Within r2SCAN+rVV10, a (0001)-oriented surface of PtNi$_2$Cu$_3$ (space group R-3m, no. 166) (18.8 Å thick film) is found to have a work function of 5.1 eV.
A neutral Ca vacancy defect (VCa) in KCaCl$_3$ (space group Cmcm, no. 63) (supercell of 30 atoms) was studied in DFT (PBEsol), where its net spin moment of the cell equals 2 μB.
Sn-site Ga (GaSn) (site 2 of 2) in SnSi$_2$Ge$_3$ (space group Pmm2, no. 25) (1 out of 8) was studied in AM05 (remark: doubtful: it includes the strain energy of another functional's geometry), where its substitution energy equals -0.2 eV.
Within HSE06 hybrid DFT, Nb substituting for Pt in L12 Fe3Pt (space group Pm-3m) (1 in 8) (remark: doubtful: it includes the strain energy of another functional's geometry) is found to have a substitution energy of 2.6 eV.
Se-site P ($\mathrm{P_{Se}}$) (site 1 of 4) in VSnS$_2$Se$_2$ (space group Pm, no. 6) (25% P-doped) was studied in r2SCAN+D3(BJ), where its density of states within about 0.4 eV of the Fermi level equals 0.373 states/eV per atom, its spin polarisation near the Fermi level equals 78.30 %, its net spin moment of the cell equals 3.042 μB and its largest spin moment on one atom equals 1.711 μB.
A (010)-oriented surface of InAu$_2$SnBi (space group C2/m, no. 12) (6.7 Å thick film) was studied in DFT (PBEsol), where its work function equals 4.3 eV.
Within HSE06 hybrid DFT, GaB$_4$AsP$_3$Sb (space group P1, no. 1) is found to have a computed band gap of 1.6 eV.
A neutral Pd vacancy (site 1 of 5) in MgPd14In (space group P4/mmm) (32-atom cell, from the pure elements) was studied in DFT (PBEsol), where its formation energy equals 1.6 eV.
Within HSE06 hybrid DFT, a neutral Cl vacancy defect (VCl) in LiAgCl$_2$ (space group P-4m2, no. 115) (supercell of 32 atoms) is found to have a mean outward shift of the defect site's first shell of neighbours of -0.110 Å and a largest shift of a host atom of 0.654 Å.
Ti$_5$Ga$_2$Sn (space group Fmmm, no. 69) was studied in DFT (PBEsol), where its lattice constant a equals 9.648 Å, its lattice constant b equals 9.659 Å and its lattice constant c equals 11.51 Å.
Within DFT (PBEsol), Hg substituting for Ga (site 2 of 2) in In2Ga3Sb5 (space group F222) (1 in 9) is found to have a substitution energy of 0.7 eV.
Si-site Au (AuSi) in cristobalite SiO$_2$ (space group P4$_1$2$_1$2, no. 92) (6.25% Au-doped) was studied in r2SCAN meta-GGA, where its mean distance from the doped site to its 4 nearest neighbours equals 1.926 Å and its change in volume per atom equals -0.214 %.
La3Au3Zn8 (space group P-1) was studied in vdW-DF-cx, where its density of states within about 0.4 eV of the Fermi level equals 0.529 states/eV per atom.
Within HSE06 hybrid DFT, the (001) surface of KInS (space group Cmcm) (12.0 Å film) is found to have an ionization energy of 3.9 eV.
Within r2SCAN meta-GGA, a neutral Zr vacancy defect (VZr) (next to 2 Ge and 2 Si) in Zr$_3$GeSi (space group C2/m, no. 12) (30 atoms per supercell, pure elements as reference) is found to have a formation energy of 3.2 eV.
A (11-20)-oriented surface of KIrF$_6$ (space group R-3m, no. 166) (11.4 Å thick film) was studied in DFT (PBEsol), where its largest spin moment on one atom equals 1.007 μB.
A (11-20)-oriented surface of PdNi$_3$In$_6$ (space group P3m1, no. 156) (8.8 Å thick film) was studied in BEEF-vdW (remark: doubtful), where its density of states within about 0.2 eV of the Fermi level equals 0.464 states/eV per atom.
The (10-11) surface of geikielite (MgTiO3) (space group R-3) (16.7 Å film) was studied in DFT (PBEsol), where its electron affinity equals 2.8 eV.
A neutral Ge-on-Sn antisite (GeSn) (next to 1 Ge and 3 Sn) in Sn$_3$GeSi$_2$ (space group Cm, no. 8) (supercell of 36 atoms) was studied in AM05, where its density of states within about 0.4 eV of the Fermi level equals 0.082 states/eV per atom.
InAl$_5$Sb$_5$As (space group Pm, no. 6) was studied in DFT (PBEsol), where its electron effective mass equals 0.08 electron masses.
Ni$_7$Zn$_3$ (space group C2/m, no. 12) was studied in optB88-vdW, where its magnetic moment equals 0.2 μB per atom.
A neutral Au vacancy defect (VAu) (10-fold site) in Mn$_2$Au$_3$ (space group Fmmm, no. 69) (supercell of 30 atoms) was studied in PBEsol+DMFT, where its largest lasting moment of a d shell in the paramagnet equals 3.873 μB and its largest instantaneous moment of a d shell equals 3.959 μB.
Within HSE06 hybrid DFT, MnCo (space group P-3m1) is found to have a density of states within about 0.2 eV of the Fermi level of 0.625 states/eV per atom and a mean Fermi velocity of 4.619 10⁵ m/s.
Ga$_2$AlB$_2$As$_5$ (space group Cm, no. 8) was studied in TM, where its computed smallest direct gap equals 0.469 eV.